Calculated properties

DFT-r2SCAN run on Gd2UN4 [Pbam] finished: formation energy relative to the convex hull = 0.0 meV atom⁻¹, atomisation energy per atom = 6.43 eV atom⁻¹, density = 9.91 g cm⁻³, E_form (SOC) = -1.792 eV atom⁻¹
r²SCAN+U run on NaNi(SO4)2 [No. 12] finished: volume magnetization μ0M = 0.081 T, spin polarization of the density of states at the Fermi level = 97 %
DFT-HSE06 run on CeBr2F [No. 160] finished: computed E_gap = 4.3 eV
DFT-r2SCAN run on Li2MnPtO6 [C2] finished: Vzz(Mn) = 0.70 ×10²¹ V/m², quadrupole asymmetry parameter for manganese = 0.62, Mn quadrupolar coupling constant CQ (absolute value) = 5.56 MHz, max. NQR freq. (Mn) = 1.57 MHz
DFT-r2SCAN run on intermetallic MnPt9Cu2 [No. 123] finished: Vzz(Mn) = -0.38 ×10²¹ V/m², quadrupole asymmetry parameter for manganese = 0.00, Mn quadrupolar coupling constant CQ (absolute value) = 3.04 MHz, max. NQR freq. (Mn) = 0.913 MHz
DFT-r2SCAN run on silver gallium molybdenum oxide AgGaMo2O8 [No. 164] finished: mean atoms-in-molecules (AIM) charge on Ag = 0.76 e, mean atoms-in-molecules (AIM) charge on Ga = 2.13 e, mean atoms-in-molecules (AIM) charge on Mo = 2.76 e, mean atoms-in-molecules (AIM) charge on O = -1.05 e
DFT-r2SCAN run on intermetallic Nb14RuPt [No. 65] (remark: metallic, and in good metals electrons carry most of the heat) finished: K/G = 3.81, longitudinal sound velocity = 5.24 km/s, vt = 2.31 km/s, average elastic wave velocity vm = 2.61 km/s, TD = 299 K, minimum lattice thermal conductivity = 0.82 W m-1 K-1
r²SCAN+rVV10 shifted to the HSE06 gap run on C6H10O6 [C2] finished: refractive index at 589 nm for light polarized along c = 1.55, index of refraction along b at a wavelength of 589 nm = 1.56, refractive index along a* (λ = 589 nm) = 1.58